First-principles data

Mn₅Cr₃O₁₆ (space group Cm) by r2SCAN+U => ΔEf -1.85 eV per atom
ZrCo2Al5 (space group I4/mmm) by r2SCAN => ΔEf -0.52 eV per atom
Cs₂SeO₃ (space group P3̄m1) by r2SCAN => ΔEf -1.59 eV per atom
Tl₂NpBr₂Cl₄ (space group C2/m) by r2SCAN+rVV10 => ΔEf -1.66 eV per atom
Hg₂RhF₈ (space group P1̄) by r2SCAN => ΔEf -1.66 eV per atom
Mn3RuN (space group Pmmm) by r2SCAN => ΔEf -0.30 eV per atom
TlHg₂InCl₄ (space group P1) by r2SCAN+rVV10 => ΔEf -0.94 eV per atom
AgPd₃F₉ (space group C2/c) by r2SCAN => ΔEf -1.34 eV per atom